## Al(111) whose terrace holds 3.6 Br atoms per nm², etch step *AlBr2 + *Br → AlBr3(g) (the Al is an adatom, and takes Br from the terrace), lateral cell area of 1.10 nm²
r2SCAN+rVV10 results
Al-Br separation at the saddle point (bond formed in the reaction): 3.32 Å
lower limit of the imaginary vibrational frequency at the transition state: 93 1/cm